Simulation summary

We ran HSE06 on Ba8AsP3Br4 (R-3m) and found that its calculated electronic band gap Eg with SOC included is 1.77 eV.
When YSeS (Immm, #71) is calculated with r²SCAN, the E_above_hull is 16 meV per atom, the cohesive energy per atom is 5.13 eV atom⁻¹ and the ρ is 4.61 g/cm3.
We ran r2SCAN shifted to the HSE06 gap on ScBi₂O₄I (P4/mmm, #123) and found that its real part of the refractive index at 589 nm with the electric field perpendicular to c is 2.62 and its real part of the refractive index for E ∥ c at 589 nm is 2.60.
We ran r2SCAN+U on LiCuCo3O8 (C2/m) (remark: One compound that might be among its lowest competing phases, Cu5Co19O32 (structure by analogy, space group R3m, with 56 atoms in its primitive cell), went uncalculated, so the energy above the hull may be too low) and found that its E_above_hull is 137 meV per atom.